Q: What does LAK on r2SCAN geometries give for InN in the P63mc structure containing 8.9×10²⁰ oxygen impurities per cubic centimeter on 2.78% of the nitrogen lattice positions (periodic neutral impurities, r2SCAN lattice of the undoped host, spin-orbit coupling neglected) (remark: the same calculation in HSE06 missed its lab check)?
A: The optical effective mass along the c axis (undoped host, rigid bands, same electron concentration) is 0.391 m_e and the optical effective mass perpendicular to the c axis (undoped host, rigid bands, same electron concentration) is 0.425 m_e.